Q: What does MACE-MPA-0 (machine-learned potential) give for a neutral Mg-on-Zn antisite in MgScAu4Zn2 (space group R-3m) (32-atom cell, from the pure elements)?
A: The formation enthalpy is -0.59 eV.

Task: estimate the PET-OMat-S (machine-learned potential) result for neutral V_{Pd} (site 3 of 5) in intermetallic Pd12Ag3Cu (space group P4/mmm, tetragonal) (32-site supercell, all Δμ = 0 relative to the elemental phases).
Answer: formation enthalpy 1.15 eV

Task: estimate the MACE-MPA-0 (machine-learned potential) result for neutral V_{Al} in MnAlB (manganese aluminum boride) (space group C2/m, monoclinic) (36-site supercell, all Δμ = 0 relative to the elemental phases).
Answer: formation enthalpy 1.60 eV

Q: What does r2SCAN give for neutral Ga_{i} in intermetallic Ba3Ga2 (space group P4/mbm, tetragonal) (30-atom cell, Ba-rich growth conditions)?
A: The formation enthalpy is 0.50 eV.

Q: What does PET-OMat-S (machine-learned potential) give for a neutral S interstitial in SrCaY4S8 (space group R3m) (28-atom cell, from the pure elements)?
A: The formation enthalpy is 0.50 eV.

Q: What does rev-vdW-DF2 give for a neutral Au-on-Mg antisite in MgAu3Cu (space group C2/c) (30-atom cell, from the pure elements) (remark: doubtful: it includes the strain energy of another functional's geometry)?
A: The formation enthalpy is 1.23 eV.

Q: What does PBEsol give for neutral V_{In} (next to 12 Ag) in Ag10In3SnSb2 (silver indium tin antimonide) (space group Pm, monoclinic) (32-site supercell, all Δμ = 0 relative to the elemental phases) (remark: doubtful: a label or description may not fit the structure that was computed)?
A: The formation enthalpy is 0.64 eV.

Q: What does r2SCAN+SOC give for neutral V_{Sr} in intermetallic SrPd2Ga (space group P63/mmc, hexagonal) (32-site supercell, all Δμ = 0 relative to the elemental phases) (remark: doubtful)?
A: The formation enthalpy is 3.29 eV.

Task: estimate the r2SCAN+D3(BJ)-ATM result for neutral Al_{Sb} (site 5 of 7) in In2Ga3Al2Sb7 (indium gallium aluminum antimonide) (space group Imm2, orthorhombic) (28-site supercell, all Δμ = 0 relative to the elemental phases) (remark: doubtful).
Answer: formation enthalpy 1.80 eV

Q: What does HSE06+D3(BJ) give for neutral v_{W} (site 1 of 2) in VW2TaS8 (vanadium tungsten tantalum sulfide) (space group P3m1, trigonal) (36-site supercell, all Δμ = 0 relative to the elemental phases) (remark: doubtful: it includes the strain energy of another functional's geometry)?
A: The formation enthalpy is 6.25 eV.

Task: estimate the MS-B86bl result for a neutral As vacancy in Ba2Ag2AsSb (space group P-6m2) (24-atom cell, from the pure elements) (remark: doubtful: it includes the strain energy of another functional's geometry).
Answer: formation enthalpy 2.90 eV

Q: What does HSE06 give for neutral V_{Cs} in Cl2Cs2F4Rh (space group I4/mmm, tetragonal) (36-site supercell, all Δμ = 0 relative to the elemental phases) (remark: doubtful: it includes the strain energy of another functional's geometry)?
A: The formation enthalpy is 6.03 eV.